Simulation summary

Task: estimate the r²SCAN molecular dynamics result for one impact of a neutral 25 eV Xe atom on clean m-HfO2(-111) (normal impact, in-plane distance from the aim point 0.80 Å for O (depth 1.2 Å) and 1.59 Å for Hf (depth 1.2 Å), sample at 0 K, depths referenced to the topmost host atom, negative outward) (remark: one trajectory, not a mean).
Answer: gain in potential energy (at 343.6 fs) 6.47 eV and gain in potential energy (at 385.6 fs) 7.95 eV

Q: What does r²SCAN molecular dynamics give for the recoil ejection of F from the surface of pristine Mo(100) after an uptake of 15.2 F atoms nm⁻² (4.841 eV F recoil perpendicular to and away from the surface, outermost site, 2 F–Mo surface bonds, cell area 0.79 nm², 0 K, one run)?
A: The gain in potential energy (at 7.97 fs) is 1.05 eV, the gain in potential energy (at 17.63 fs) is 2.56 eV, the gain in potential energy (at 28.24 fs) is 3.54 eV, the gain in potential energy (at 45.9 fs) is 4.07 eV and the gain in potential energy (at 72.05 fs) is 4.27 eV.

Task: estimate the r²SCAN molecular dynamics result for the recoil ejection of H from the surface of H-covered Si(110) (one H on each first-layer Si) after incorporating 1.6 HCl units per nm² of surface (individual trajectory of hydrogen recoiling perpendicularly outward from 1.12 Å below the slab's highest atom, initial kinetic energy 4.086 eV, 1 H–Si bond to the surface, 0 K, 1.25 nm² cell).
Answer: gain in potential energy (at 1.95 fs) 0.31 eV, gain in potential energy (at 4.07 fs) 1.33 eV, gain in potential energy (at 6.24 fs) 2.44 eV, gain in potential energy (at 10.89 fs) 3.40 eV, gain in potential energy (at 17.52 fs) 3.67 eV and gain in potential energy (at 27.1 fs) 3.79 eV

Task: estimate the r²SCAN molecular dynamics result for the recoil ejection of WH from the surface of pristine W(110) after an uptake of 21.2 H atoms nm⁻² (WH incl. shared ligands, outward surface-normal recoil of 10.95 eV (one trajectory), 10 W-W, 3 W-H, 1 H-W surface bonds, W 1.21 Å below the top atom, 0.85 nm² cell, 0 K).
Answer: gain in potential energy (at 200.99 fs) 10.06 eV and gain in potential energy (at 295.12 fs) 8.84 eV

Q: What does r²SCAN molecular dynamics give for one impact of a neutral 25 eV Kr atom on pristine copper (111) surface (arriving at 90° to the surface plane, directed at a point 0.1 Å from the highest copper atom, line of approach 0.10 Å from top Cu and 1.36 Å from Cu 2.1 Å down from the top, target at 0 K, depths beneath the host's outermost atom, negative toward the vacuum) (remark: one trajectory, not a mean)?
A: The gain in potential energy (at 1.3 fs) is -0.04 eV, the gain in potential energy (at 9.8 fs) is -0.05 eV, the gain in potential energy (at 18.4 fs) is 0.09 eV, the gain in potential energy (at 27.1 fs) is 1.17 eV, the gain in potential energy (at 36.4 fs) is 10.00 eV and the gain in potential energy (at 38.7 fs) is 12.20 eV.

Q: What does r²SCAN molecular dynamics give for one impact of a neutral 25 eV Kr atom on uncovered TiN(100) substrate (normal impact, line of incidence missing the top N by 1.08 Å and the Ti 0.2 Å below the top by 1.12 Å, substrate at 0 K, z measured downward from the highest host atom, z < 0 above) (remark: one trajectory, not a mean)?
A: The gain in potential energy (at 51.3 fs) is 13.11 eV, the gain in potential energy (at 92.9 fs) is 18.97 eV, the gain in potential energy (at 157.5 fs) is 9.99 eV, the gain in potential energy (at 174.3 fs) is 6.54 eV, the gain in potential energy (at 190.5 fs) is 6.85 eV and the gain in potential energy (at 219 fs) is 6.93 eV.

Task: estimate the r²SCAN molecular dynamics result for the recoil ejection of Al from the surface of bare α-Al2O3(0001) (kick 50° from the outward normal at a random open azimuth to the Al atom, which has 3 Al-O bonds to the surface and is outermost, 1.37 nm² cell at 0 K, one trajectory after a recoil of 24.06 eV).
Answer: gain in potential energy (at 57.26 fs) 15.11 eV and gain in potential energy (at 70.93 fs) 15.18 eV

Task: estimate the r²SCAN molecular dynamics result for one impact of a neutral 15 eV Ar atom on uncovered MgO(100) substrate (0° incidence (along the surface normal), flight line 1.09 Å from O and 1.11 Å from Mg in the top plane, slab temperature 0 K, depth = distance below the highest host atom, negative if above) (remark: the total energy wasn't well conserved; one trajectory, not a mean).
Answer: gain in potential energy (at 1.3 fs) -0.03 eV, gain in potential energy (at 8.9 fs) -0.04 eV, gain in potential energy (at 16.6 fs) 0.15 eV, gain in potential energy (at 24.3 fs) 1.57 eV, gain in potential energy (at 33.2 fs) 6.84 eV and gain in potential energy (at 35.5 fs) 7.77 eV

Task: estimate the r²SCAN molecular dynamics result for the recoil ejection of Si(OH)2 from the surface of a-SiO2 with 2.1 OSiMe3 nm⁻² and 2.1 OH nm⁻² (Si(OH)2 launched as a whole with 17.43 eV along the outward normal, its Si having 2 bonds to surface O and lying 4.83 Å below the outermost atom, 1.45 nm² surface cell, T = 0 K, single trajectory) (remark: may be off, as the trajectory didn't conserve energy well; a learned potential made the glass).
Answer: gain in potential energy (at 340.7 fs) 12.64 eV, gain in potential energy (at 395.72 fs) 12.94 eV, gain in potential energy (at 454.26 fs) 12.22 eV and gain in potential energy (at 501.87 fs) 12.37 eV